First-principles data

1. w-aluminium nitride, -0.5% biaxial strain in the (10-10) plane: PW91 harmonic mean of the directional hole effective masses 0.663 m_0, strain energy per atom 0.692 meV per atom, average of the two in-plane principal stresses (tension taken as positive) -2.001 GPa
2. rhombohedral ordered Mg0.2Zn0.8S (space group R3m), +3% biaxial strain in the (0001) plane: r²SCAN static εr 8.7
3. rhombohedral Cu3PS3 (space group R3c): r²SCAN CBM effective mass 0.50 m_0
4. trigonal ordered Ga0.5Al0.5N (space group P3m1), -1% uniaxial strain along [1-100]: MACE-MPA-0 (machine-learned potential) lowest zone-centre optic mode frequency (negative when imaginary) 172.5 cm^-1
5. hexagonal GaHfN2F (space group P-6m2): GGA-PBE formation enthalpy -1.16 eV per atom
6. Fe4PtNi3 (space group Cmmm): EAM (force field) V/N 11.5 Å³ per atom
7. rhombohedral WHf4C5 (space group R-3m): GGA-PBEsol N(E) within ~0.2 eV of EF 0.203 states/eV per atom
8. Co3B (space group P-3m1): PET-OMat-S (machine-learned potential) GH 62.73 GPa, E_VRH 170.0 GPa, elastic constant C11 241.4 GPa, elastic constant C12 131.0 GPa, elastic constant C13 190.9 GPa, elastic constant C33 339.4 GPa; vs experiment: Co3B (amorphous): Young's modulus 176.5 GPa (293 K)